1. orthorhombic TmAgSe2 (thulium silver selenide) [Pnma]: HSE06 (remark: 4f levels left out) calculated Eg (direct) 2.67 eV
2. Li2AgAs [Pnma]: r2SCAN+rVV10 calculated Eg (direct) 0.53 eV